DFT (PBE) predicts that Pd₂Ni₂GeSi₃ (Pm) has a shortest Ge–neighbor distance in the first coordination shell of 2.421 Å and a maximum first-shell bond length around germanium of 2.690 Å.
DFT (PBE) predicts that GeSi₃O₈ (C2) has a shortest Ge–neighbor distance in the first coordination shell of 1.753 Å and a maximum first-shell bond length around germanium of 1.756 Å.
DFT (PBE) predicts that GeSi₂O₆ (C222) (-1% uniaxial strain along [001]) (remark: doubtful) has a shortest Ge–neighbor distance in the first coordination shell of 1.759 Å and a maximum first-shell bond length around germanium of 1.759 Å.
DFT (PBE) gives ZrSn₂GeSi₂N₈ (Pm) a shortest Ge–neighbor distance in the first coordination shell of 1.837 Å and a maximum first-shell bond length around germanium of 1.908 Å.